Crystal & Space group & System & Functional & Remark & Result \\
\hline
ScPtAgIn & F-43m & - & PET-MAD-S 1.6 (machine-learned potential) & - & formation energy from the elements -0.70 eV/atom \\
PdSn(10-10) slab & No. 194 & 10.6 Å thick film & DFT-r2SCAN & - & average nearest-neighbour interatomic distance 2.703 angstrom; extent of the slab's atomic coordinates along the surface normal 9.137 angstrom; closest atom–atom distance 2.689 angstrom \\
ZnSiO$_3$ ilmenite & - & $\mathrm{Pt_{Zn}}$, with 7.14% platinum & MVS & - & total spin moment m$_s$ of the cell 2.033 Bohr magnetons; largest local spin magnetic moment μ$_{spin}$ 1.518 Bohr magnetons \\
Ir$_4$Rh$_5$Ni(110) slab & No. 123 & 7.6 Å thick film & DFT-HSE06 & - & computed bandgap 0.00 eV \\
TiNi3Si8 & R-3m & Pd substituting for Ni (site 2 of 2), 1 in 12 & DFT-PBEsol & - & ΔE$_{sub}$ 0.74 eV \\
Nb$_3$Al$_2$C & No. 213 & $\mathrm{Mn_{Nb}}$, 1 in every 12 substituted & DFT-HSE06 & doubtful: the moment doesn't fit the electron count, so bands are partly filled on this k-mesh & computed E$_{gap}$ (HOMO-LUMO) 0.000 eV; total spin moment m$_s$ of the cell 3 Bohr magnetons; largest local spin magnetic moment μ$_{spin}$ 3.731 Bohr magnetons \\
Sc$_6$Sn$_2$O & - & (0001)-oriented film, ~10 Å thick, indexed on the ordered crystal's axes, outermost Sc replaced by Ga & DFT-r2SCAN & - & work function Φ 3.89 eV \\
Hf3PtS4Te4 & P2/m & sheet, 2 layers & rev-vdW-DF2 & - & near-Fermi-level density of states (DOS, window half-width ≈ 0.2 eV) 0.288 states/eV per atom \\
Ca$_4$LuB$_3$O$_{10}$ & No. 8 & $\mathrm{Si_{B}}$ (site 2 of 2), 1 in every 6 substituted & TM & doubtful: it includes the strain energy of another functional's geometry & ΔE$_{sub}$ 2.08 eV \\
CrMn2Co & P4/mmm & - & optPBE-vdW & doubtful & net magnetization 1.21 μB per atom \\
SrAg$_4$Ge$_2$(100) slab & No. 65 & 11.0 Å thick film & HISS & - & work function Φ 3.94 eV \\
L12 PtNi3 & Pm-3m & (111) surface, 6.2 Å film & DFT-PBEsol & - & average nearest-neighbour interatomic distance 2.503 angstrom; extent of the slab's atomic coordinates along the surface normal 4.152 angstrom; closest atom–atom distance 2.486 angstrom \\